Computed values

α-RuI$_3$ (space group R-3) | r²SCAN+rVV10+SOC (remark: doubtful: it includes the strain energy of another functional's geometry) | formation energy from the elements -0.44 eV atom⁻¹ [expt.: RuI3 (phase not stated): formation enthalpy = -65.7 kJ/mol (298 K)]
Zr$_3$Pd$_4$Sb$_4$ (space group I-42m) | GGA-PBEsol | formation energy from the elements -0.77 eV atom⁻¹
IrGeSe (space group P21) | GGA-PBEsol | formation energy from the elements -0.44 eV atom⁻¹
TaNb$_2$ (space group Cmmm) | PET-MAD-S 1.6 (machine-learned potential) | formation energy from the elements -0.01 eV atom⁻¹
HgZn$_3$S$_4$ (space group P3m1) | PET-OMAD-S (machine-learned potential) | formation energy from the elements -0.64 eV atom⁻¹
MgCd2Se2Te (space group Cmc21) | r²SCAN | formation energy from the elements -0.91 eV atom⁻¹
InGa$_2$N$_2$As (space group Imm2) | r²SCAN | formation energy from the elements -0.18 eV atom⁻¹
RuSnPb (space group Ima2) | SevenNet-l3i5 (machine-learned potential) | formation energy from the elements -0.01 eV atom⁻¹